2H-MoS2 [P63/mmc], C on S's site next to Re on Mo's site, 2H polytype, at the measured lattice, charge -1, atom: Mo with 1 C at 2.05 Å and 5 S at 2.41 to 2.42 Å, 2.1 Å from the defect / PBEsol ΔSCF on r²SCAN geometries (remark: such values missed their lab check, which had only other elements) / E_B(Mo 3d) − E_B(Mo 3d, perfect crystal): -0.55 eV